Computed values

1. amorphous HfO2 on monolayer MoS2, O atom (bonded to 1 H at 0.96 Å and 2 Hf at 2.10 to 2.16 Å; bonded to the added H; 1.1 Å into the amorphous HfO2 from the interface) at Cl on S's site with added H (charge 0; spin moment 2 μB; 0.5 Å into the monolayer MoS2 from the interface) in a stack: HSE06 on HSE06+D3(BJ) geometries (remark: one small model of the interface) intrinsic-atomic-orbital (IAO) charge of O (ground state) -0.75 e
2. chlorine transfer from SiClI$_{2}$* to the Sc/Si-terminated ScSi(010) surface (c < a < b axis convention) to give SiI$_{2}$* and Cl*: harmonic transition-state theory on r2SCAN+rVV10//rev-vdW-DF2 (remark: the same calculation in rev-vdW-DF2 missed its lab check on barriers; a reactant or product has no intact minimum; further bonds break past the saddle) log10 of the forward rate constant in s⁻¹ (200 °C) 6.9, log10 of the forward rate constant in s⁻¹ (300 °C) 7.9, log10 of the forward rate constant in s⁻¹ (400 °C) 8.6
3. dissociation of adsorbed CH$_{3}$CH$_{2}$I into adsorbed CH$_{2}$CH$_{2}$I and H on C$_{2}$H$_{5}$-precovered Ru(0001) (4.9 C$_{2}$H$_{5}$ per nm²), simulation cell of 1.02 nm² in the surface plane: RPBE//rev-vdW-DF2 (remark: not checked against measurements; an adsorbed state may be short-lived; the layer has a lower arrangement that the search missed; the search may have missed a lower arrangement of the layer) reaction energy (each species adsorbed separately) 1.08 eV
4. monoclinic ZrO$_{2}$, Si$_\text{Zr}$-v$_\text{O}$ pair, charge +2, at a 4-fold site of O and a 3-fold site of O, C1 symmetry, local vibrational mode: the highest of 2, mainly a stretch of O-Si: DFT (r2SCAN) (remark: may lie within the host's longitudinal optical band) share of the mode's kinetic energy (on an O 1.66 Å from the defect's Si) 0.50, share of the mode's kinetic energy (on the defect's Si) 0.20, share of the mode's kinetic energy (on an O 1.67 Å from the defect's Si) 0.16
5. dissociation of adsorbed CH$_{3}$OH into adsorbed CH$_{2}$OH and H on C$_{6}$H$_{6}$-precovered Mo(110) (1.7 C$_{6}$H$_{6}$ per nm²), simulation cell of 1.75 nm² in the surface plane: harmonic transition-state theory on optB88-vdW//rev-vdW-DF2 (remark: the same calculation in rev-vdW-DF2 missed its lab check on clean surfaces' barriers) log10 of the forward rate constant in s⁻¹ (200 °C) 5.7, log10 of the forward rate constant in s⁻¹ (300 °C) 6.8, log10 of the forward rate constant in s⁻¹ (400 °C) 7.6, log10 of the backward rate constant in s⁻¹ (300 °C, per site at unit coverages) 1.9
6. clean Co(0001), C atom (bonded to 4 C) of intact adsorbed tBuCOOH, coverage = 1.19/nm2: r2SCAN on r2SCAN+rVV10 geometries (remark: the hole is probably overscreened in this small cell; a charge-transfer final state, so the main line may lie higher) Bader charge of C (with the core hole, counting its charge) -0.98 e, adsorbate's gain of Bader electrons with the core hole (which overstates the charge transfer) 0.55
7. amorphous MgSiO$_{3}$ network, reaction Mg-O + NH3 → Mg-NH2 + H-O of one molecule with one Mg-O bond, lowest-lying among such bonds considered: r2SCAN on r2SCAN+rVV10 geometries (remark: barely checked against measurements; a learned potential made the glass; probably about 0.2 eV too low, to judge by coupled cluster on molecules; the search is unsure in glasses with a metal; the attacked bond doesn't fully break) transition-state energy (relative to the free gas and the empty glass) 0.27 eV
8. the reaction cyclo[CH2CH2CHCHCH]* → CpH* + H* on Al-terminated Ni2Al3(10-11): RPBE//rev-vdW-DF2 (remark: not checked against measurements) reaction energy (each species adsorbed separately) 0.05 eV
9. reconstructed, initially bare β-Si$_{3}$N$_{4}$(0001) surface with 2.7 HF/nm² adsorbed, removal of one surface atom as NH3(g), lateral cell area of 1.50 nm²: HSE06//r2SCAN+rVV10 (remark: not checked against measurements; a rebuilt layer, which a real surface needn't reach; an upper bound) removal energy (at the easiest site found, with any ligands taken from the surface) 9.92 eV
10. amorphous In-Zn oxide (In:Zn = 2:1), O atom (bonded to 2 In and 1 Zn at 2.03 to 2.11 Å), defect-free, quenched sample 3: DFT (r2SCAN) (remark: such values missed their lab check; a learned potential made the glass) quadrupole coupling C_Q of ¹⁷O 5.28 MHz, field-gradient asymmetry η 0.67
11. W [Pm$\bar{3}$n, no. 223], K$_\text{W}$, most favorable crystallographically distinct site: DFT (r2SCAN) Bader charge of K 0.40 e, magnetic moment of K 0 μB, relaxation volume 5.7 Å³, shortest K-W distance 2.57 Å
12. AlN [P6$_{3}$mc, no. 186], ordered substitutional alloy with B occupying 1/8 of the Al sites, wurtzite phase, neutral Al$_{7}$BN$_{8}$ cell with P3m1 symmetry, under uniaxial tensile stress in the [0001] direction: DFT (r2SCAN) (remark: the structure may change to another form before the highest stress) transverse strain (along [2-1-10], at 14.4% tensile strain) -1.6 %, transverse strain (along [2-1-10], at 14.7% tensile strain) -1.7 %, transverse strain (along [2-1-10], at 15.3% tensile strain) -1.7 %, transverse strain (along [2-1-10], at 16.6% tensile strain) -1.7 %, transverse strain (along [2-1-10], at 17.8% tensile strain) -1.7 %, transverse strain (along [2-1-10], at 18.4% tensile strain) -1.7 %
13. hexagonal La$_{2}$O$_{3}$ [P$\bar{3}$m1, no. 164], F$_\text{O}$-Ge$_\text{La}$ pair, defect charge 0, O site with CN = 4, host d(O–La) = 2.37–2.45 Å: DFT (r2SCAN) (remark: such values missed their lab check, which had only other elements) initial-state La 3d binding-energy shift from the perfect crystal (mean over 2 atoms 3.3 Å from the defect's centre) 0.17 eV, initial-state La 3d binding-energy shift from the perfect crystal (one atom 3.4 Å from the defect's centre) 0.14 eV, initial-state La 3d binding-energy shift from the perfect crystal (mean over 2 atoms 4.2 Å from the defect's centre) 0.11 eV, initial-state La 3d binding-energy shift from the perfect crystal (one atom 5.3 Å from the defect's centre) -0.33 eV, initial-state La 3d binding-energy shift from the perfect crystal (one atom 5.4 Å from the defect's centre) -0.29 eV
14. amorphous form of Ga$_{2}$O$_{3}$, O atom (of a hydroxyl; neighbours Ga at 1.99 Å (which has 5 O), Ga at 2.04 Å (5 O), Ga at 2.04 Å (5 O); H at 1.011 Å; 1.01 Å from the defect) at interstitial H (charge -1; as a hydroxyl; nearest metals Ga at 2.4 Å, Ga at 2.5 Å, Ga at 2.6 Å, Ga at 2.6 Å and Ga at 2.9 Å): LAK on r2SCAN geometries (remark: such values missed their lab check; a learned potential made the glass; metals trap two of the electrons; includes a lasting rearrangement of the glass) quadrupole coupling C_Q of ¹⁷O -4.03 MHz, field-gradient asymmetry η 0.58
15. fluorinated monoclinic HfO2(-111), with 18.3 F per nm², O atom (bonded to H and O) of intact adsorbed H2O2, coverage 0.76 per nm²: r2SCAN ΔSCF on r2SCAN+rVV10 geometries (remark: its lab check passed, but had no case like this; the surface is metastable, as it has a lower form; a bond of the surface opens; less sure, as electrons probably drifted into a level that the hole pulls down) core-level O 1s binding energy (from the vacuum level of the adsorbate-free surface, calibrated to one measured line) 541.45 eV, core-level O 1s binding-energy shift (relative to the substrate's own line) 3.61 eV, final-state (screening) part of the O 1s shift (relative to the substrate's own line) 1.74 eV
16. Si-terminated TaSi$_{2}$(10$\bar{1}$2) with subsurface interstitial F, F adlayer at 9.8 at./nm² (10 at./cell), most weakly held atom buried at its energetically preferred site no more than 2.15 Å down, rest of the layer still on the surface: rev-vdW-DF2 (remark: the layer reconstructs the surface, and other reconstructions may be lower; metastable, as a structure with a displaced host atom lies over 1 eV lower) largest displacement of a host atom (in the cell, from all its F atoms together) 1.65 Å, strain energy of the host lattice (in the cell, from all its F atoms together) 5.47 eV
17. tetragonal SrTiO3 [I4/mcm], Ag on Ti's site, charge +1, atom: O with 1 Ag at 1.98 Å, 1 Ti at 2.01 Å and 4 Sr at 2.61 to 2.94 Å, 2.0 Å from the defect: HSE06 ΔSCF on r2SCAN geometries (remark: such values missed their lab check; metastable, as the same atoms form a lower defect; less sure, as charge may have moved towards the hole) core-level O 1s binding-energy shift (relative to the same site in the perfect crystal) 0.25 eV, core-level O 1s binding-energy shift (relative to the mean over O's sites in the perfect crystal) 0.25 eV
18. Si(OH)$_{3}$-OSi(OH)$_{2}$F + HF + H$_{3}$O⁺ (aq), TS3 of Si-O cleavage, SiO$_{2}$ cluster model, 3 further explicit waters, etchant at 1 mol/L, its parts already together, associative path; at this point: Si-O breaks and H transfer: B3LYP-D4/C-PCM Si-O distance (bond to the leaving group) 1.982 Å, magnitude of the imaginary frequency 320 cm-1
19. near-interface V_Ga-H defect in an Al$_{2}$SiO$_{5}$/GaN(0001) stack, distance from interface 1 3.5 Å, within GaN, (0001) Ga-face in contact with Al$_{2}$SiO$_{5}$: hybrid DFT (HSE06) (remark: one site in one model; the defect moves or rebonds away from this site; includes a wider rearrangement of the stack; an unsure charge correction; this method missed its lab check) transition level above valence band of GaN (+4/+3) 0.65 eV, transition level above valence band of GaN (+3/+2) 1.65 eV, transition level above valence band of GaN (+3/-1) 1.65 eV
20. wet-etch step in which aqueous HF$_{2}$⁻ breaks the Si-O bond of the SiO$_{2}$ cluster model SiF$_{3}$-OSiH$_{3}$, with 6 extra explicit water molecules and 1 M etchant, via an associative route: r2SCAN-D4/SMD//B3LYP-D4 (remark: this method missed its lab check; in ωB97M-V/SMD it lies below a neighboring minimum, so is no barrier from that side) Gibbs energy of the third transition state relative to the separated reactants (H transfer, 25 °C) -42.5 kJ/mol
21. 4H-SiC [P6$_{3}$mc, no. 186], chlorine substituting for carbon neighboring vanadium substituting for silicon, 4H polytype, charge +3, spin 1/2, on the quasi-cubic site of C and the quasi-cubic site of Si, about Cs symmetry, nucleus: V with 4 C at 1.88 to 2.22 Å, 1 Cl at 2.47 Å and 3 Si at 2.57 to 2.62 Å, part of the defect and with the most spin: hybrid DFT (HSE06) (remark: not checked against measurements) quadrupole coupling eQVzz/h of ⁵¹V -8.42 MHz, field-gradient asymmetry η 0.80
22. amorphous Ga-Zn oxide (Ga:Zn = 5:1), O atom (bonded to 3 Ga; 2.84 Å from the defect) at an O vacancy (charge +2; the missing O was bonded to 2 Ga and 1 Zn; nearest metals Ga at 2.1 Å, Ga at 2.5 Å, Zn at 2.6 Å, Ga at 2.9 Å and Ga at 3.3 Å): DFT (r2SCAN) (remark: not checked against measurements; a learned potential made the glass; includes a lasting rearrangement of the glass; without the cell's charged background, about 0.2 eV higher per unit of positive charge; with the core hole its sign may differ) initial-state O 1s binding-energy shift (relative to its element's mean in the defect-free film) 0.70 eV, initial-state O 1s binding-energy shift (relative to the same atom without the defect) -0.19 eV
23. zinc blende Si$_{0.5}$Ge$_{0.5}$ [F$\bar{4}$3m, no. 216], Hg$_\text{Si}$, an ordered alloy, charge +1, spin 3/2, about Td symmetry, nucleus: Ge with 3 Si at 2.38 Å and 1 Hg at 2.59 Å, 2.59 Å from the atom with the most spin, mean of 4 alike: PBEsol on HSE06 geometries (remark: the ground state is unsure; probably depends on the cell's size; sensitive to the k-mesh) net spin on the atom (in its Voronoi cell) 0.172 electrons
24. gaseous WOS, name: oxosulfidotungsten: binary-encounter-Bethe (BEB) theory on G0W0 levels//ωB97X-D3(BJ) (remark: not checked against measurements; a ground state's spin is unsure; spin-contaminated) peak total electron-impact ionization cross section 11.0 Å², electron energy at the peak of the ionization cross section 67 eV
25. InGaZnO$_{4}$ [P2/m, no. 10], Li$_\text{Zn}$-N$_\text{O}$ pair, cation-ordered model, O sublattice site surrounded by 2 Ga + 2 Zn at 2.03 Å on average, spin moment 2 μB at charge +2 and 1 μB at charge +1, higher-energy local minimum at charge +2: DFT (r2SCAN) (remark: one charge is never the lowest (negative U); one charge would lose its carrier to a band; this method missed its lab check) transition level above valence band (+2/+1) -0.06 eV, transition level below conduction band (+2/+1) 1.85 eV
26. HfZrO4 [Pc], vacancy of Hf, net spin 1 μB at charge -3 and 0 μB at charge -4: HISS (remark: one charge is never the lowest (negative U); such barriers missed their lab check, and real ones can be far lower) classical capture barrier from the configuration-coordinate curves (electron capture at charge -3) 0.94 eV, Marcus capture barrier (electron capture at charge -3) 0.79 eV
27. monolayer of SnS-type SnSiSe$_{2}$ whose upper sublayer holds Si and Se and whose lower sublayer holds Sn and Se, coherent switching, fixed cell, transition state: r2SCAN+rVV10 (remark: not checked against measurements) shortest Sn-Se distance (Sn with 5 neighbors) 2.64 Å, longest Sn-Se distance (Sn with 5 neighbors) 3.36 Å, shortest Si-Se distance (Si with 5 neighbors) 2.38 Å, longest Si-Se distance (Si with 5 neighbors) 3.49 Å
28. ordered Mg$_{0.75}$Cd$_{0.25}$Te [P$\bar{4}$3m, no. 215], vanadium substituting for magnesium, ordered phase of the alloy: hybrid DFT (HSE06) (remark: this method missed its lab check on levels) zero phonon line (electron capture at charge +1) 1.79 eV, relaxation energy (electron capture at charge +1) 0.35 eV, mean phonon energy (electron capture at charge +1) 21 meV, lower bound on the Huang Rhys factor (electron capture at charge +1) 16.6, classical barrier to nonradiative capture (electron capture at charge +1) 1.52 eV, emission peak if radiative (electron capture at charge +1) 1.45 eV
29. shorted metal-ferroelectric-metal structure of Pca2_1 ZrO$_{2}$(111) with Ru(0001) as top and bottom electrodes, 6 cation planes thick, hcp Ru strained to fit the film, abrupt single-domain model, polarization counted from cubic fluorite, with 1/2 O removed and 1/2 N added for each outermost cation at its top interface: PBEsol on r2SCAN+rVV10 geometries (remark: not checked against measurements; such voltages were far off in lab checks, mostly with the wrong sign) built-in voltage (top electron barrier minus bottom, at zero displacement field) -0.18 V
30. an extra F atom in amorphous W36Si14N50, in one cell, at the most stable site, with nearby atoms W 2.10, W 2.17, N 2.45 Å away: DFT (r2SCAN) (remark: a learned potential made the glass) vibrational frequency of F in the fixed host (lowest of three modes) 222 cm⁻¹, vibrational frequency of F in the fixed host (middle of three modes) 312 cm⁻¹, vibrational frequency of F in the fixed host (highest of three modes) 435 cm⁻¹
31. one sulfur atom introduced into the amorphous Ta$_{36}$Si$_{14}$N$_{50}$ structure, single cell, lowest-energy site, Ta neighbors at 2.43, 2.48, 2.50 and 2.64 Å, no ZPE: PBEsol on rescaled r2SCAN geometries (remark: not checked against measurements; a most stable site has a host atom moved to another place, and a lower one may have been missed; a learned potential made the glass) solution energy at the most stable site (per atom, from triplet S2 gas) -2.62 eV
32. formerly bare ZrN(100) after exchanging 4.8 N per nm² for O at 2 O per N, lateral cell area of 0.84 nm²: r2SCAN+rVV10 (remark: a rebuilt layer, which a real surface needn't reach) number of broken back bonds in the cell 3